Calculated properties

Ta on the Ga site at the 180° domain boundary on the (21-30) plane in wurtzite GaN, an IDB* with a kink every 2½ cells, whose step moves those kinks, charge +2, one defect per 87 Å² of wall by PBEsol on r2SCAN+rVV10 geometries (remark: not checked against measurements; uncorrected for its images' field, which can attract the wall) => trapping energy of the defect at the domain wall, positive if attractive 0.199 eV, magnitude of ΔE between the domains on either side of the wall 0.000 eV
diamond cubic Si, B(i) defect, net spin 1 μB at charge 0 and 0 μB at charge -1 by HISS (remark: one charge is never the lowest (negative U); this method missed its lab check) => ε(1-/0) − Ev 1.01 eV, Ec − ε(1-/0) 0.41 eV [experiment: Si (Fd-3m): defect level below the conduction band = 0.37 eV (single crystal, for B, acceptor, (-/0), interstitial boron, negative-U centre, electron-irradiated, DLTS and ESR), defect level below the conduction band = 0.35 eV (for B, interstitial B, acceptor (-/0), negative-U)]
methylated amorphous SiO2 with 2.8 Si-CH3/nm² and 1.4 OH/nm² (model of SiOCH), reaction O-H* + Ru(EtCp)(NC4H4) → O-Ru(EtCp)* + pyrrole (Ru(EtCp)(NC4H4) = (ethylcyclopentadienyl)(pyrrolyl)ruthenium), 1.45 nm² cell, gas at 10 Pa by transition-state theory on ωB97M-V//r2SCAN+rVV10 (remark: r2SCAN+rVV10 missed its lab check on sticking probabilities; one patch of a glass that a learned potential made; the slab may have a lower form) => Arrhenius parameter Ea for the rate constant from the adsorbed state at 250 °C 1.35 eV, log10(k/s⁻¹) from the adsorbed state at 250 °C -0.7, log10(k_−1/s⁻¹) for the reverse step at 250 °C 8.9, log10 of the fraction of impinging molecules that react at 250 °C -11.9
a-Al2O3/a-In3GaZn2O8 interface with a nearby oxygen vacancy, 1.3 Å into the amorphous In3GaZn2O8 from interface 1, total charge 0, reaction: the O vacancy + H2 → 2 H on its cations by HISS (remark: one path at one site in one model; an end point may not be fully relaxed; not checked against measurements) => energy change from the isolated neutral site and gaseous H2 to the initial state 0.28 eV, ΔETS vs. neutral site + H2(g) 0.96 eV, energy of the reaction-path end point relative to the neutral site and H2 at infinite separation -0.70 eV
diamond(100)-(2×1), with one H on each dimer atom, band of the bend of CH bonded to three C (the lower in wavenumber of 2 such; 8 modes per cell), 1.0 nm² cell by PBEsol (remark: less sure, as it couples to atoms that were held) => intensity-weighted average harmonic wavenumber 1111 1/cm
gas-phase reaction VEt4 → VEt3 + Et by ωB97M-V//PBE0-D3(BJ) => BDE at 298 K 185.6 kJ/mol, ΔrG (298 K, 1 bar) 130 kJ/mol, ΔrG (500 K, 1 bar) 90 kJ/mol, ΔrG (700 K, 1 bar) 51 kJ/mol
amorphous SiO2 between (111)-oriented platinum electrodes, interface 1 by HSE06 (remark: one small model of the interface; run without spin; this method failed its lab check on electron barriers) => p-type Schottky barrier height (Fermi level to oxide VBM) 3.58 eV
freestanding (011)-oriented HfO2 thin film 8 cation layers thick, cut from the ferroelectric orthorhombic Pca2_1 phase, polar axis c, with 3 H2O taken up on each face per 37 Å² cell by r2SCAN+rVV10 (remark: the same calculation in HSE06 missed its lab check; sensitive to the arrangement of H; the k-mesh can miss a band edge) => IP (bulk VBM, P⁺ surface) 5.42 eV, IP (bulk VBM, P⁻ surface) 7.93 eV
amorphous oxide with a metal composition of In:Ga:Zn = 4:2:3, O atom (neighbours Zn at 1.93 Å (which has 4 O), Zn at 1.96 Å (5 O), In at 2.12 Å (5 O), Zn at 2.32 Å (5 O)), defect-free, quenched sample 4 by LAK ΔSCF on r2SCAN geometries (remark: not checked against measurements; a learned potential made the glass) => O 1s core-level binding energy shift relative to the O average in the defect-free film -0.69 eV
Al_6 on clean Ge(100)-p(2×2) with buckled dimers, lowest form found, unreacted with the surface by PBEsol (remark: the same calculation in r2SCAN+rVV10 missed its lab check; may include a change of the surface itself; a larger cell may hold a lower, longer shape; the flat form isn't level) => −E_form per atom of the adsorbed cluster, relative to isolated adatoms (positive = stable) 0.46 eV, energy per atom relative to the bulk metal 0.35 eV, average binding energy per atom of the supported cluster, free-atom reference (positive = bound) 3.46 eV, binding energy relative to separate adsorbed clusters of 4 and 2 atoms (positive if bound) -0.49 eV, binding energy relative to separate adsorbed clusters of 3 and 3 atoms (positive if bound) -0.53 eV
substitutional nitrogen impurity (N_O) in an amorphous oxide of In and Zn in the atomic ratio 1:1, at an O site originally bonded to Zn at 1.86 Å, Zn at 1.88 Å, In at 2.07 Å by DD-PBE0 (remark: a learned potential made the glass; not checked against measurements, and a related check on crystals missed; one site in one model) => Ec − ε(1-/1+) 0.78 eV, ε(1-/1+) − Ev 1.78 eV
Hf0.5Zr0.5O2 in the tetragonal P42/nmc structure with Sc replacing 6.25% of the cations, charge-balanced by vacancies on 1.56% of the O sites, clamped to the polar phase's (111) plane at 0% biaxial strain, in its own lowest orientation, one quasi-random Hf15Zr15Sc2O63 cell by r2SCAN+rVV10 (remark: not checked against measurements) => minimum pseudocubic lattice parameter 5.061 Å, intermediate axis length of the pseudocubic unit cell 5.062 Å, max(apc, bpc, cpc) 5.176 Å
fcc Ir with a Σ19 (331)[1-10] symmetric tilt grain boundary by PBEsol (remark: the same calculation in r2SCAN missed its lab check) => γGB 1.562 J/m2
4H-SiC, V(C)–P(Si) complex, 4H polytype, charge -1, on the C site with 4 Si at 1.89 Å and the Si site with 4 C at 1.89 to 1.90 Å by r²SCAN (remark: such values missed their lab check) => initial-state C 1s core-level binding energy shift relative to the pristine crystal, averaged over 2 atoms at 2.4 Å from the defect center (lower value of 2 inequivalent site types at that distance) 0.15 eV, C 1s BE shift vs. defect-free bulk in the initial-state approximation (single atom 2.4 Å from the defect centre, higher-valued of 2 environments at this distance) 0.33 eV, initial-state C 1s core-level binding energy shift relative to the pristine crystal, averaged over 2 atoms at 3.1 Å from the defect center (lower value of 2 inequivalent site types at that distance) -0.48 eV, C 1s BE shift vs. defect-free bulk in the initial-state approximation (single atom 3.1 Å from the defect centre, higher-valued of 2 environments at this distance) -0.08 eV, initial-state chemical shift of the carbon 1s binding energy for one atom 3.2 Å from the centre of the defect, referenced to the perfect lattice -0.11 eV, mean initial-state C 1s binding energy shift of 2 atoms at 3.3 Å from the defect centre, relative to the pristine crystal -0.56 eV
gaseous Fe(CO)3(N2), name: tricarbonyl(dinitrogen)iron by binary-encounter-Bethe (BEB) theory on Hartree-Fock orbitals with an ωB97M-V threshold (remark: not checked against measurements; Hartree-Fock's electronic state may differ from DFT's) => σ_ion (total, electron impact, 50 eV) 10.8 Å², σ_ion (total, electron impact, 70 eV) 12.4 Å², σ_ion (total, electron impact, 100 eV) 13.0 Å², σ_ion (total, electron impact, 200 eV) 11.6 Å², σ_ion (total, electron impact, 500 eV) 7.48 Å², σ_ion (total, electron impact, 1000 eV) 4.74 Å²
the aqueous conversion of [TiO(OH)3]⁻ (tetrahedral, singlet) to [Ti(OH)5]⁻ (trigonal bipyramidal, singlet), balanced by liquid water by PBE0-D3(BJ)/SMD//B3LYP-D4 with no outer waters (remark: not checked against measurements) => ΔG⦵ at 25 °C 25.9 kJ/mol
SiBrN(CH3)2 adsorbed on the Si-terminated TaSi2(10-12) surface by rev-vdW-DF2 => nearest surface Si distance from adsorbate N 1.94 Å, shortest bond between an Si atom of the adsorbate and an Si atom of the surface 2.49 Å, nearest surface Ta distance from adsorbate Si 2.61 Å, largest C-N bond length inside the adsorbate 1.49 Å, d(N–Si) in the adsorbate 1.92 Å, d(Si–Br) in the adsorbate 2.31 Å
2H-WSe2 (P63/mmc) with Nb on 2% of the W sites (3.2×10²⁰ cm⁻³), bulk layered crystal, periodic array of neutral dopants, at the undoped r2SCAN+rVV10 lattice, no spin-orbit coupling by r2SCAN on r2SCAN+rVV10 geometries (remark: not checked against measurements) => Fermi-surface band velocity as a fraction of the undoped band's, corrected for folding by the dopant superlattice 0.97, unfolded-band spectral weight at kF 84 %, site-projected band weight on Nb (Fermi surface) 5.1 %, projected weight of the undoped band on the atom to be replaced, at the Fermi surface 1.4 %
gaseous InMe(NHMe), name: methyl(methylamido)indium by ωB97X-D3(BJ) => central atom–ligand distance d(In–C) 2.186 Å, In–N distance 2.031 Å, angle C-In-N 114 degrees
gas-phase reaction ZnH(NiPr2) → ZnH(NHiPr) + propene by r2SCAN-D4//PBE0-D3(BJ) (remark: not checked against measurements) => enthalpy of activation at 298 K (one step) 252.2 kJ/mol
the transition state of the gas-phase reaction Hf(CH3)2Cp2 + Si(NH2)4 → Hf(CH3)(NH2)Cp2 + Si(CH3)(NH2)3, singlet path; second reactant: a molecular model of an amino group; surface modeled: silicon nitride by ωB97X-D3(BJ) (remark: another of the model's groups binds in the highest saddle, which may lie too low) => r_Hf–C (breaking bond) 2.55 Å, Mayer bond order of the breaking Hf–C bond 0.64, r_Si–N (breaking bond) 1.78 Å, Mayer bond order of the breaking Si–N bond 0.98, distance between the Hf and N atoms of the bond being made 2.37 Å, MBO of the forming Hf–N bond 0.51
Si2ON2 (No. 36), Zn(i) defect, in the growth that favours it most, with chemical potentials relative to the elements of 0 eV for Zn by r2SCAN with HSE06 band edges (remark: a lower state may be missing; an unsure finite-size correction; not checked against measurements) => formation energy at the VBM for charge state +2 -2.87 eV, formation energy at the VBM for charge state -3 22.14 eV, formation energy at the VBM for charge state -4 28.75 eV
bare RuAl (110) substrate, O atom (bonded to C, and to Al and Ru of the surface) of intact adsorbed HCHO, coverage 1.00 per nm² by RPBE ΔSCF on r2SCAN+rVV10 geometries (remark: its lab check passed, but had no case like this) => oxygen 1s electron binding energy below the Fermi level after calibration against a single experimental peak 531.15 eV
TiSnSb (No. 70), r2SCAN structure, axes a < b < c by r²SCAN => Sharvin conductance per unit area through the (001) plane 0.285 ×10¹⁵ S/m², Sharvin conductance per unit area through the (100) plane 0.360 ×10¹⁵ S/m², Sharvin conductance per unit area through the (010) plane 0.376 ×10¹⁵ S/m², Sharvin conductance per unit area through the (110) plane 0.372 ×10¹⁵ S/m², Sharvin conductance per unit area through the (101) plane 0.358 ×10¹⁵ S/m², Sharvin conductance per unit area through the (011) plane 0.367 ×10¹⁵ S/m²
zinc blende Ge0.5Si0.5, Sb(Ge) defect, ordered model, charge +1, no free-carrier scattering, 1e20 defects/cm³ by PBEsol (partly with r2SCAN force constants) + T-matrix and Boltzmann transport (remark: the same calculation in r2SCAN missed its lab check on dopants that give free carriers; the real, disordered material conducts heat much less well) => lattice thermal conductivity at 300 K with defect scattering from the mass difference only 71.8 W/(m K), lattice thermal conductivity κL at 300 K including only the force-constant perturbation of the defect 102 W/(m K)
amorphous InGaZnO4 (cooled at 3 K/ps), O atom (bonded to 2 Ga and 1 Zn; 2.63 Å from the defect) at interstitial H (charge -1; as a hydroxyl; nearest metals Zn at 2.3 Å, Zn at 2.6 Å, Zn at 2.6 Å, In at 2.7 Å and Zn at 2.9 Å) by r²SCAN (remark: not checked against measurements; a learned potential made the glass; metals trap two of the electrons, and in HSE06 such forms are almost never as stable as charge +1; includes a lasting rearrangement of the glass; without the cell's charged background, about 0.2 eV higher per unit of positive charge; with the core hole its sign may differ) => O 1s BE shift (initial state only) vs. mean O BE of the defect-free film -0.01 eV, initial-state O 1s core-level shift (CLS) from the same atom's binding energy in the pristine structure -0.20 eV
superlattice of alternating rutile TiO2 and GeO2 layers in the (101) orientation, 1 and 1 cation planes in turn, stress-free, space group P21/c, the ideal rutile cell's axes, single domain at 0 K and fixed strain by r2SCAN+rVV10 with PBEsol's Born charges and ε∞ (remark: this method missed its lab check; undoped rutile TiO2 comes out much too soft) => ⟨εs⟩ 108, total (electronic + ionic) out-of-plane dielectric constant 40.4, static dielectric constant ε0 in the a direction 141, static dielectric tensor component εbb 139, static permittivity parallel to the c axis 45.0
the gas-phase ion-pair formation e⁻ + GeCl2(CO) → GeCl2⁻ + CO⁺ + e⁻ by CCSD(T)//ωB97X-D3(BJ) (remark: not checked against measurements) => thermodynamic threshold (T = 0 K) 12.66 eV
reaction 5 Nb(CH3)3Cl2(g) + 3/2 Si2Cl6(g) + 17 H2(g) → Nb5Si3(s) + 15 CH4(g) + 19 HCl(g) by ωB97M-V with measured sublimation enthalpies and rev-vdW-DF2's formation energy of the solid (remark: this method missed its lab check) => 298 K reaction enthalpy -8.72 eV
amorphous oxide with a metal composition of In:Ga:Zn = 4:1:1, O atom (bonded to 1 In and 2 Ga; to 2 In and 2 Ga without the defect; 2.77 Å from the defect) at an O vacancy (charge +2; the missing O was bonded to 2 In and 2 Ga; nearest metals Ga at 2.2 Å, In at 2.3 Å, In at 2.5 Å, Ga at 2.8 Å and Zn at 3.3 Å) by r²SCAN (remark: not checked against measurements; a learned potential made the glass; includes a lasting rearrangement of the glass; without the cell's charged background, about 0.2 eV higher per unit of positive charge; with the core hole its sign may differ) => O 1s BE shift (initial state only) vs. mean O BE of the defect-free film -0.02 eV, initial-state O 1s core-level shift (CLS) from the same atom's binding energy in the pristine structure -0.71 eV
the gas-phase reaction VO(OiPr)3 → V(O)H(OiPr)2 + Me2CO by transition-state theory on r2SCAN-D4//PBE0-D3(BJ) (remark: not checked against measurements) => log10 of the HPL rate constant k∞ in s⁻¹ at 200 °C -8.0, log10 of the HPL rate constant k∞ in s⁻¹ at 300 °C -4.0, log10 of the HPL rate constant k∞ in s⁻¹ at 400 °C -1.3
amorphous Si3N4 with 4.3 NH2 and 4.3 NH per nm², reaction N-H* + ZrCp(NMe2)3 → N-Zr(NMe2)3* + CpH (ZrCp(NMe2)3 = (cyclopentadienyl)tris(dimethylamido)zirconium), 1.16 nm² cell by r2SCAN+rVV10 (remark: one patch of a glass that a learned potential made; the slab has a lower form) => Bader charge on the reacting Zr atom in the transition state 2.42 e